First-principles data

| formula | symmetry | system | method | remark | result |
|---|---|---|---|---|---|
| GaAs0.6875Sb0.3125/In0.1875Ga0.8125As interface on a (001) In0.25Al0.75As substrate | - | - | HSE06 + spin-orbit coupling | - | conduction band discontinuity ΔEc (positive if higher in In0.1875Ga0.8125As) -0.244 eV; valence band discontinuity ΔEv (positive if higher in GaAs0.6875Sb0.3125) 0.309 eV; computed band gap of GaAs0.6875Sb0.3125 0.834 eV; computed band gap of In0.1875Ga0.8125As 0.900 eV |
| P63/mmc Ru(0001) on R-3c Al2O3(0001) | - | - | r²SCAN+rVV10 | this method failed a lab check: work of separation | work of separation (WoS) 2.11 J/m2 |
| Fm-3m ScN(100) on C2/m Sc2Si2O7(010) | - | - | r²SCAN+rVV10 | - | work of separation (WoS) 1.52 J/m2; minimum interfacial distance 2.13 Å; dipole-induced potential shift at the interface 0.226 eV |
| B8C3Hf6Mg | P-3m1 | - | r²SCAN+rVV10 | - | compression modulus 219 GPa |
| cubic CdSe(110)/RbHoSe2(10-14) interface | - | - | r²SCAN+rVV10 with HSE06 band edges | 4f levels left out | valence band discontinuity ΔEv (positive if higher in CdSe) -0.0515 eV; conduction band discontinuity ΔEc (positive if higher in CdSe) -1.23 eV |
| I41/a BaWO4(001) on Fm-3m NiO(100) | - | - | r²SCAN+rVV10 | - | work of separation (WoS) 0.829 J/m2; minimum interfacial distance 2.16 Å; dipole-induced potential shift at the interface -0.298 eV |
| Sr3Pt on an a-HfSiO4 substrate | - | - | r²SCAN with HSE06 band edges | a learned potential made the glass; doubtful | Schottky barrier height for holes 5.14 eV |
| ScB2(10-11)/CaO(100) stack | - | - | r²SCAN+rVV10 with HSE06 band edges | this method failed a lab check: a barrier's change between two metals on one substrate | Schottky barrier height for electrons 1.97 eV; Schottky barrier height for holes 3.34 eV |
| V2AlC(0001) grown on MgO(100), fit 2 | - | - | r²SCAN+rVV10 | this method failed a lab check: work of separation | work of separation (WoS) 0.924 J/m2 |
| GaP0.375Sb0.625/InP on InP(001) | - | - | HSE06 + spin-orbit coupling | - | conduction band discontinuity ΔEc (positive if higher in InP) -0.406 eV; valence band discontinuity ΔEv (positive if higher in GaP0.375Sb0.625) 0.811 eV; computed band gap of GaP0.375Sb0.625 0.979 eV; computed band gap of InP 1.38 eV |
| Hf2Si(211) grown on BeS(110) | - | - | r²SCAN+rVV10 | - | minimum interfacial distance 2.22 Å; dipole-induced potential shift at the interface -0.154 eV |
| CaF2(110) grown on BaWO4(001) | - | - | r²SCAN+rVV10 | - | work of separation (WoS) 0.587 J/m2; minimum interfacial distance 2.44 Å; dipole-induced potential shift at the interface -0.856 eV |
| Ru3ScTiZr | P4mm | - | r²SCAN | - | atomic volume 16.0 Å³/atom |
| ErSi/In2AsP(110) | - | - | r²SCAN | - | energy per unit interface area -0.0813 J/m2 |
| CaZrO3(010)/monoclinic Al2O3(100) interface | - | - | r²SCAN+rVV10 with HSE06 band edges | - | valence band discontinuity ΔEv (positive if higher in CaZrO3) -0.165 eV; conduction band discontinuity ΔEc (positive if higher in CaZrO3) -1.17 eV |
| B2OSc2 | R-3m | - | r²SCAN | - | exothermicity of the reaction with Mg(s) 0.00 eV per Mg atom; mass of Mg taken up in step 1 relative to initial sample mass 0.0 % |
| NSc3Sn | Pm-3m | partner: MgO(001) | r²SCAN+rVV10 | - | work of adhesion Wad on MgO(001) (r2SCAN+rVV10) 2.25 J/m2; r2SCAN+rVV10 wetting ratio with MgO(001) 0.82 |
| Fm-3m GeTe(111) on I-42d AgGaTe2(101) | - | - | r²SCAN+rVV10 with HSE06 band edges | - | valence band discontinuity ΔEv (positive if higher in GeTe) 0.474 eV; conduction band discontinuity ΔEc (positive if higher in GeTe) -0.303 eV |
| BaF2(110) grown on ScAlN2(110) [wurtzite (10-10)] | - | - | r²SCAN+rVV10 | - | work of separation (WoS) 1.15 J/m2; minimum interfacial distance 1.80 Å; dipole-induced potential shift at the interface -1.18 eV |
| Pm-3m PrMg(100) on Fm-3m BaO(100) | - | - | r²SCAN+rVV10 | this method failed a lab check: work of separation | work of separation (WoS) 1.37 J/m2 |
| Nb2GaC(0001) grown on rhombohedral Al2O3(0001) | - | - | r²SCAN+rVV10 | this method failed a lab check: work of separation | work of separation (WoS) 1.61 J/m2 |
| Pt2B(0001)/WSe2(0001) stack | - | - | r²SCAN+rVV10 with HSE06 band edges | this method failed a lab check: a barrier's change between two metals on one substrate | Schottky barrier height for electrons 0.870 eV; Schottky barrier height for holes 0.546 eV |
| CaF2(110) grown on NdAlO3(10-14) | - | - | r²SCAN+rVV10 | - | work of separation (WoS) 1.05 J/m2; minimum interfacial distance 2.25 Å; dipole-induced potential shift at the interface -1.95 eV |
| P4/nmm BaHI(001) on F-43m GaN(110) | - | - | r²SCAN+rVV10 | - | work of separation (WoS) 0.542 J/m2; minimum interfacial distance 2.82 Å; dipole-induced potential shift at the interface -0.531 eV |